1. BiAgPCl, free-standing 2D crystal, -1% in-plane biaxial strain: GGA-PBEsol (remark: doubtful) workfunction 3.9 eV
2. SiC (space group P-6m2, No. 187): RPBE+D3 electronic DOS in a window of about ±0.2 eV centered on the Fermi energy 0.283 states/eV per atom, average Fermi velocity 10.95 10⁵ m/s
3. tin aluminum tantalum oxide Sn2AlTaO6 (space group P4/mmm, No. 123): MACE-MPA-0 (machine-learned potential) formation enthalpy -2.3 eV/atom
4. Ti2Al3N3O4 (space group I-4m2, No. 119), under 8 GPa: GGA-PBE electronic DOS in a window of about ±0.4 eV centered on the Fermi energy 0.343 states/eV per atom
5. Cu2CoNi (space group P2/m): GGA-PBE V/N 11 Å^3/atom
6. VOS (space group Pmn21, No. 31), with the lattice vectors of TaOS: GGA-PBEsol mean nearest-neighbor separation 1.961 Å, average nearest-neighbor distance at the 6-coordinate V site 2.256 Å
7. intermetallic CuZn (space group R-3m, No. 166), ε_biax = +1.5% in the (0001) plane: GGA-PBEsol (remark: doubtful) strain energy 4.349 meV per atom
8. InAl5N6 (space group P3m1), +1.8% shear strain between [1-100] and [11-20]: GGA-PBEsol mean nearest-neighbor separation 1.907 Å, shortest center-to-vertex distance in the Al coordination polyhedron 1.876 Å, first-shell Al bond distance (max.) 1.926 Å